Computed values

crystal & space group & system & functional & remark & result \\
\hline
K5(O2)Br3 & P4/mmm & - & r²SCAN+rVV10 & - & D_calc 2.61 g/cm3; energy relative to competing phases 28 meV per atom; cohesive energy E_c 3.13 eV/atom \\
Th(CN2)2 & Fddd & - & r²SCAN & - & D_calc 5.63 g/cm3; energy relative to competing phases -97 meV per atom; cohesive energy E_c 6.59 eV/atom \\
h-YFeO3 & P6_3cm & - & HSE06, on the structure from r²SCAN+U & - & ε_inf 4.45 \\
KScVO4F & Pna2_1 & - & r²SCAN & - & rigidity modulus 32 GPa; Young's modulus 78 GPa \\
Fe2Pd (011) surface & Immm & - & r²SCAN & - & γ_surf 1.83 J m⁻² \\
SiS2F12 & P-3 & - & r²SCAN+rVV10 & - & D_calc 2.62 g/cm3; energy relative to competing phases 13 meV per atom; cohesive energy E_c 3.74 eV/atom \\
Cu2GeO3 & C2/m & temperature: 300 & HSE & - & largest principal value of the lattice thermal conductivity tensor at 300 K (HSE06, phonon BTE) 16.43 W m-1 K-1; HSE06-BTE average κ_lat at 300 K with no isotope scattering 11.20 W m-1 K-1; relative weight of the four-phonon channel in the scattering of phonons that carry heat, from HSE06-based Boltzmann transport at 300 K 13.1 %; Λ_50 at 300 K (phonon BTE, HSE06) 48.8 nm; lattice contribution to the a-axis thermal conductivity at 300 K (HSE06 + BTE) 10.89 W m-1 K-1; phononic thermal conductivity κ_ph parallel to the crystallographic b axis at 300 K from the BTE at the HSE06 level 16.16 W m-1 K-1 \\
2H-LiNbS2 (0001) surface & - & - & r²SCAN & - & γ_surf 0.67 J m⁻² \\
CsKI2 & P4/nmm & - & r²SCAN+rVV10 & - & D_calc 3.51 g/cm3; energy relative to competing phases 44 meV per atom; cohesive energy E_c 2.86 eV/atom \\
CuBSe2 & P-4m2 & - & HSE & - & theoretical electronic band gap 1.30 eV \\
Mn3FeNi6 & C2/m & - & r²SCAN & - & D_calc 8.22 g/cm3; energy relative to competing phases 106 meV per atom; cohesive energy E_c 4.35 eV/atom; DOS at the Fermi level 0.56 per eV per atom \\
La2MgO4 & Cmce & - & r²SCAN & without LO-TO splitting & highest phonon wavenumber at q = 0 (without LO–TO splitting) 674 1/cm \\
Cs2HgGeTe4 & Fddd & - & r²SCAN+rVV10 & - & D_calc 5.21 g/cm3; energy relative to competing phases 50 meV per atom; cohesive energy E_c 2.66 eV/atom \\
Tb3Ge2ReO12 & C2/c & - & r²SCAN & - & D_calc 7.68 g/cm3; energy relative to competing phases -42 meV per atom \\
Li2BaSiSe4 & I-42m & - & r²SCAN+rVV10 & - & ΔH_f -1.42 eV/atom \\
BaZnP2Se6 & P312 & - & HSE & - & net spin moment 0.00 Bohr magnetons per atom \\